First-principles data

compound; symmetry; system; method; remark; result
Sr2UCoO6; Fm-3m, cubic; -; PBEsol; -; bulk modulus 139 GPa
zinc-blende mercury selenide; F-43m, cubic; substitutional Sc on the Hg site, sublattice concentration 1/16; SCAN+rVV10; doubtful: it includes the strain energy of another functional's geometry; energy of substitution -2.95 eV
Mg2LaZn3; P6/mmm, hexagonal; substitutional Cu on the Mg site, sublattice concentration 1/12; r2SCAN; -; D(E) averaged from about 0.4 eV below to about 0.4 eV above E_F 0.422 states/eV per atom
Zn6Se5Te(10-10); P31m, trigonal; 6.0 Å thick film; r2SCAN; -; ionization energy 6.02 eV
Sc2ZrAl6; P6/mmm, hexagonal; neutral Al-on-Sc antisite, simulation box of 54 atoms; r2SCAN; -; D(E) averaged from about 0.4 eV below to about 0.4 eV above E_F 0.352 states/eV per atom
Na2PtS2; Cmc21, orthorhombic; substitutional Te on the S site (7-fold site), sublattice concentration 1/12; PBEsol; -; "computed maximum bandgap in the neighbourhood of the Fermi energy 1.030 eV; computed E_gap (HOMO-LUMO) 1.030 eV"
FeCo3Pt(010); P21/m, monoclinic; 7.2 Å thick film; EV93; -; "D(E) averaged from about 0.2 eV below to about 0.2 eV above E_F 0.986 states/eV per atom; near-E_F spin polarization -72.94 %; largest atomic spin magnetic moment 3.044 μB"
Mg2CrCo3S8; R-3m; -; HSE06; not the ground state; "computed maximum bandgap in the neighbourhood of the Fermi energy 1.860 eV; computed E_gap (HOMO-LUMO) 1.860 eV; largest atomic spin magnetic moment 2.913 μB"